Calculations on monoclinic Ni8AlB2 in C2/m, #12 with r2SCAN yield a hyperbolic bandwidth of 0.00 eV and an average interband ε₂ between 800 and 2500 nm of 52.

With r2SCAN+rVV10, we obtain for hexagonal BiTeBr in P63mc, #186 a d_NN(Bi–Te) of 3.02 Å and a d_NN(Bi–Br) of 3.10 Å.

Calculations on BaAlRuO6 in P312 with r2SCAN shifted to the HSE06 gap yield a computed excess of the optical onset over the energy gap of 0.08 eV, an optical absorption edge at 10 μm⁻¹ (direct transitions only) of 2.37 eV, an optical absorption coefficient for vertical transitions at a wavelength of 589 nm of 8.7 per μm and an ideal PCE at 0.5 μm absorber thickness (direct transitions only) of 25.2 %.

With r2SCAN, we obtain for ScIn7 in Fm-3m a density of states at the Fermi level of 0.47 per eV per atom.

Calculations on rhombohedral BaSr2(PO4)2 in R-3m, #166 with r2SCAN yield a computed hydrostatic deformation potential of the lowest direct gap (dE/d ln V) of -3.36 eV and a bulk modulus of elasticity of 90.7 GPa.

With r2SCAN, we obtain for Tl2TiF6 in P-3m1 an electric field gradient (EFG) V_zz at fluorine nuclei of 4.42 ×10²¹ V/m² and an EFG asymmetry parameter η at the F site of 0.34.

With r2SCAN, we obtain for rhombohedral Cu6In in R-3, #148 an avg. Bader charge (Cu) of -0.05 e and an avg. Bader charge (In) of 0.29 e.

Calculations on triclinic BiNiCrO5 in P-1, #2 with HSE06 yield a computed E_g of 1.99 eV.